First-principles data

- Ta2MoWSe8 (Imm2): r²SCAN+rVV10 (remark: doubtful: it includes the strain energy of another functional's geometry) heat of formation -0.78 eV atom⁻¹
- HfTi3O8 (I-42m): AM05 calculated electronic band gap 2.50 eV
- Pb₂Si (Imm2): PET-OMAD-S (machine-learned potential) heat of formation 0.40 eV atom⁻¹
- NiSi (Pmmn), gold incorporated on the nickel sublattice (Au_Ni), site fraction 1/16: DFT-LDA DOS within ~0.4 eV of E_F 0.338 states/eV per atom
- Ta₃VSe₈ (C2/m), two-dimensional (2D) nanosheet, 1 ML: PBE+D3(BJ) DOS within ~0.2 eV of E_F 0.409 states/eV per atom, spin polarisation of the electronic states near the Fermi level -16.57 %, largest local spin magnetic moment μ_spin 0.665 μB
- AuCu3Sn4 (P-3m1): GGA-PBEsol single-crystal elastic constant C33 176.3 GPa, single-crystal elastic constant C44 51.70 GPa
- ordered Hf₀.₂₅Zr₀.₂₅Ti₀.₅Si₂ (Cm): GGA-PBE DOS within ~0.4 eV of E_F 0.269 states/eV per atom
- V₂HfSi (Fm3̄m): MACE-MPA-0 (machine-learned potential) cell volume per atom 14.9 A^3/atom